Compound  Case  Functional  Remark  Result
lithium–argon neutral-atom pair in isolation  lowest electronic state found, relative to the separated-atom limit  scalar-relativistic r2SCAN  not checked against measurements  potential energy of interaction with the atoms 0.25 Å apart 909.7 eV; potential energy of interaction with the atoms 0.3 Å apart 632.1 eV; potential energy of interaction with the atoms 0.35 Å apart 448.8 eV; potential energy of interaction with the atoms 0.4 Å apart 324.9 eV; potential energy of interaction with the atoms 0.45 Å apart 240.0 eV; potential energy of interaction with the atoms 0.5 Å apart 181.4 eV
polar orthorhombic (Pca21) HfO2 with Mg on 3.12% of the cation sites and compensating vacancies on 1.56% of the O sites  (111) film, 0% epitaxial strain, one Hf31MgO63 SQS supercell  PBEsol  not checked against measurements  a-axis length 5.223 Å; b 5.022 Å; c-axis lattice parameter 5.050 Å
reaction Sc(CH3C(O)CHC(CH2)O)(acac)2* → Sc(acac)2* + CH3C(O)CHC(CH2)O* on Al/Sc-terminated Al3Sc(111)  acac: acetylacetonate  harmonic transition-state theory on RPBE//rev-vdW-DF2  -  lg(k_fwd/s⁻¹) at 200 °C 12.9; lg(k_fwd/s⁻¹) at 300 °C 13.1; lg(k_fwd/s⁻¹) at 400 °C 13.1; log10 of the reverse reaction rate per site in s⁻¹ at unit coverages and 300 °C 13.0
alpha-quartz silica  Al atom occupying a Si lattice site adjacent to a F atom occupying an O lattice site (Al_Si–F_O), -1 charge state, S = 1/2, symmetry close to C1  HSE06  this charge is never the stable one  total net spin on aluminum atoms 0.04 electrons; total net spin on fluorine atoms 0.14 electrons; total net spin on oxygen atoms 0.26 electrons; total net spin on silicon atoms 0.56 electrons